Computed values

When Li2BaTa2O7 in No. 139 (-0.75% uniaxial strain along [110]) is calculated with r²SCAN (remark: doubtful), the direction-averaged hole mass m_h (harmonic mean) is 1.424 mₑ. We ran PBEsol on AgBiNb2O6 in No. 25 (remark: doubtful: the gap is so narrow that the bands may be inverted) and found that its direction-averaged hole mass m_h (harmonic mean) is 0.747 mₑ. We ran PBE+D3(BJ) on β-tridymite silica in No. 194 (-2% biaxial strain in the (11-20) plane) (remark: doubtful) and found that its direction-averaged hole mass m_h (harmonic mean) is 1.461 mₑ. We ran revPBE+D3(BJ) on InAlS3 in No. 8 and found that its direction-averaged hole mass m_h (harmonic mean) is 0.674 mₑ. When CdHgZnSe3 in No. 44 is calculated with revTPSS, the direction-averaged hole mass m_h (harmonic mean) is 0.110 mₑ. We ran r²SCAN on LaYAl2O6 in No. 121 (+0.8% uniaxial strain along [100]) (remark: doubtful) and found that its direction-averaged hole mass m_h (harmonic mean) is 1.147 mₑ. We ran PBE+D3(BJ) on Re3S4Cl in No. 2 (+3% biaxial strain in the (001) plane) and found that its direction-averaged hole mass m_h (harmonic mean) is 0.893 mₑ, its energy difference ΔE with respect to the unstrained lattice is 13.77 meV/atom and its half-trace of the in-plane stress tensor (compression negative) is 3.414 GPa. We ran LAK on a 2D slab of SrBiS2F and found that its direction-averaged hole mass m_h (harmonic mean) is 0.138 mₑ. We ran GLLB-SC on KO3Br in No. 160 and found that its direction-averaged hole mass m_h (harmonic mean) is 1.688 mₑ. When a 2D slab of cadmium fluoride is calculated with PBE+D3 (remark: doubtful), the direction-averaged hole mass m_h (harmonic mean) is 1.996 mₑ. When BaCaMg4As4 in No. 10 is calculated with PBEsol, the direction-averaged hole mass m_h (harmonic mean) is 0.252 mₑ, the Hill-averaged shear modulus G_H is 35.10 GPa, the Hill-averaged Young's modulus is 85.51 GPa, the Poisson's ratio ν_H in the Hill approximation is 0.218 and the longitudinal wave velocity of the polycrystalline aggregate is 5.034 km s⁻¹. We ran LDA on Li2NaAs in No. 225 and found that its direction-averaged hole mass m_h (harmonic mean) is 0.277 mₑ, its Hill-averaged shear modulus G_H is 30.51 GPa, its Hill-averaged Young's modulus is 72.86 GPa, its single-crystal elastic constant C11 is 70.90 GPa and its single-crystal elastic constant C12 is 24.07 GPa.